Relaxed structures from a DFT study of the reaction ZrCp(NMe2)3 → Zr(C5H5)(NMe2)2* + NMe2* (dissociative adsorption) on bare Si(100), with buckled dimers (p(2×2))

They can include metastable forms, forms that only their symmetry keeps from distorting, and reference structures, such as a clean host or a free molecule. Many lattices were held, and may come from another functional. Learned potentials proposed many of the starting structures, and made any amorphous part.

A slab (11 C, 39 H, 3 N, 56 Si and 1 Zr atoms), relaxed in r2SCAN+rVV10 with the first 32 atoms held:
110
Lattice="10.8715 0 0 0 10.8715 0 0 0 27.5" pbc="T T F"
H 0.814 0.797 6.007
H 6.227 0.815 6
H 1.92 1.904 6.007
H 7.338 1.927 6
H 3.515 3.532 6.007
H 8.969 3.509 6
H 4.622 4.638 6.007
H 10.08 4.62 6
H 6.25 6.233 6.007
H 0.791 6.251 6
H 7.356 7.339 6.007
H 1.903 7.362 6
H 3.533 8.945 6
H 8.951 8.968 6.007
H 4.644 10.056 6
H 10.057 10.074 6.007
Si 0 0 6.928
Si 5.436 0 6.928
Si 2.718 2.718 6.928
Si 8.154 2.718 6.928
Si 0 5.436 6.928
Si 5.436 5.436 6.928
Si 2.718 8.154 6.928
Si 8.154 8.154 6.928
Si 4.077 1.359 8.287
Si 9.513 1.359 8.287
Si 1.359 4.077 8.287
Si 6.795 4.077 8.287
Si 4.077 6.795 8.287
Si 9.513 6.795 8.287
Si 1.359 9.513 8.287
Si 6.795 9.513 8.287
Si 8.139 0.007 9.637
Si 5.478 2.678 9.637
Si 10.833 2.756 9.643
Si 2.717 5.447 9.64
Si 0.04 8.107 9.633
Si 5.396 8.196 9.646
Si 2.729 10.863 9.647
Si 8.161 5.426 9.652
Si 1.35 1.383 10.915
Si 4.107 4.061 10.907
Si 6.77 6.814 10.923
Si 9.531 9.491 10.892
Si 6.807 1.335 11.079
Si 9.491 4.086 11.093
Si 1.383 6.779 11.074
Si 4.063 9.535 11.098
Si 10.86 0.001 12.211
Si 2.715 2.741 12.228
Si 8.163 8.153 12.23
Si 5.419 5.455 12.252
Si 5.421 0.03 12.506
Si 8.147 2.691 12.487
Si 0.027 5.418 12.471
Si 2.707 8.165 12.485
Si 9.63 1.293 13.719
Si 1.407 3.958 13.734
Si 6.618 4.014 13.743
Si 4.063 6.674 13.737
Si 9.58 6.944 13.712
Si 6.861 9.427 13.722
Si 1.205 9.527 13.727
Si 4.078 1.56 13.764
Si 2.011 0.724 14.434
Si 7.568 6.015 14.353
Si 5.903 7.58 14.893
Si 8.77 10.278 14.889
Si 3.17 4.866 15.004
Si 0.428 2.276 15.09
Si 4.941 3.223 15.243
Si 10.458 8.583 15.194
H 6.544 0.935 15.796
H 5.031 10.209 15.825
H 0.576 5.312 16.14
H 7.91 1.953 16.25
C 7.331 1.066 16.541
N 2.622 5.262 16.608
H 3.518 9.822 16.624
N 8.21 10.747 16.6
C 4.493 10.306 16.785
C 1.271 5.694 16.895
H 1.171 6.792 16.912
H 4.346 0.512 16.954
H 9.169 6.632 16.96
Zr 6.873 8.866 17.036
H 9.774 1.136 17.286
H 4.547 5.286 17.421
H 6.687 5.661 17.367
C 9.31 0.176 17.543
H 6.864 1.252 17.513
H 10.077 10.274 17.481
C 3.568 5.745 17.588
H 3.695 6.843 17.551
C 8.45 6.985 17.69
H 0.948 5.306 17.872
C 7.138 6.491 17.892
N 5.226 9.673 17.873
H 8.918 0.232 18.566
H 3.236 5.476 18.602
C 8.667 8.043 18.598
H 9.582 8.609 18.689
C 6.544 7.252 18.925
H 3.535 9.194 19.031
C 4.486 9.741 19.11
H 5.537 7.128 19.297
C 7.489 8.216 19.362
H 4.243 10.784 19.359
H 5.061 9.32 19.935
H 7.34 8.951 20.142

A slab (11 C, 39 H, 3 N, 56 Si and 1 Zr atoms), relaxed in r2SCAN+rVV10 with the first 32 atoms held:
110
Lattice="10.8715 0 0 0 10.8715 0 0 0 27.5" pbc="T T F"
H 0.814 0.798 6.007
H 6.227 0.815 6
H 1.92 1.904 6.007
H 7.338 1.927 6
H 3.515 3.532 6.007
H 8.969 3.509 6
H 4.622 4.638 6.007
H 10.08 4.62 6
H 6.25 6.233 6.007
H 0.791 6.251 6
H 7.356 7.339 6.007
H 1.903 7.362 6
H 3.533 8.945 6
H 8.951 8.968 6.007
H 4.644 10.056 6
H 10.057 10.074 6.007
Si 0 0 6.928
Si 5.436 0 6.928
Si 2.718 2.718 6.928
Si 8.154 2.718 6.928
Si 0 5.436 6.928
Si 5.436 5.436 6.928
Si 2.718 8.154 6.928
Si 8.154 8.154 6.928
Si 4.077 1.359 8.287
Si 9.513 1.359 8.287
Si 1.359 4.077 8.287
Si 6.795 4.077 8.287
Si 4.077 6.795 8.287
Si 9.513 6.795 8.287
Si 1.359 9.513 8.287
Si 6.795 9.513 8.287
Si 8.138 0.025 9.634
Si 5.472 2.688 9.644
Si 2.716 5.447 9.64
Si 8.174 5.412 9.634
Si 0.049 8.11 9.634
Si 5.386 8.193 9.643
Si 10.84 2.739 9.653
Si 2.721 10.866 9.652
Si 4.096 4.071 10.92
Si 6.77 6.789 10.877
Si 9.541 9.512 10.869
Si 1.353 1.375 10.953
Si 6.81 1.355 11.09
Si 9.503 4.083 11.089
Si 1.389 6.778 11.085
Si 4.039 9.526 11.1
Si 8.164 8.144 12.124
Si 5.455 5.438 12.237
Si 2.718 2.749 12.261
Si 10.863 10.847 12.253
Si 5.407 0.02 12.476
Si 8.138 2.74 12.509
Si 0.045 5.404 12.471
Si 2.701 8.152 12.533
Si 9.493 6.922 13.588
Si 6.873 9.399 13.61
Si 9.641 1.34 13.72
Si 4.163 6.699 13.74
Si 4.087 1.528 13.76
Si 1.472 4.022 13.79
Si 6.615 4.095 13.768
Si 1.182 9.496 13.829
Si 2.038 0.693 14.495
Si 7.722 5.968 14.742
Si 8.708 10.294 14.739
Si 3.33 4.909 15.026
Si 5.938 7.682 14.963
Si 0.48 2.282 15.056
Si 10.264 8.543 15.137
Si 4.98 3.152 15.235
H 7.147 1.46 15.913
H 6.088 0.046 16.023
H 10.358 5.999 16.151
H 2.925 7.544 16.155
H 9.796 4.329 16.412
C 6.946 0.543 16.483
N 8.27 5.815 16.498
N 8.133 10.531 16.479
C 9.663 5.378 16.716
N 3.056 5.505 16.652
H 7.6 3.823 16.753
Zr 7.748 8.199 16.8
H 9.407 1.295 16.95
C 2.55 6.838 16.903
H 1.448 6.898 16.887
H 6.344 5.034 16.982
C 7.398 4.819 17.163
H 10.114 10.567 17.23
C 9.193 0.278 17.302
H 6.672 0.847 17.497
H 3.108 3.589 17.503
H 1.564 4.433 17.738
C 2.658 4.568 17.688
H 9.915 5.462 17.781
H 2.88 7.185 17.895
H 7.584 4.785 18.24
H 4.971 8.992 18.222
H 8.888 0.331 18.352
H 5.663 6.426 18.441
C 5.936 8.625 18.544
H 2.997 4.925 18.672
C 6.306 7.265 18.664
C 7.046 9.407 18.92
H 7.067 10.483 18.967
C 7.648 7.217 19.11
H 8.233 6.331 19.306
C 8.117 8.543 19.253
H 9.104 8.839 19.582
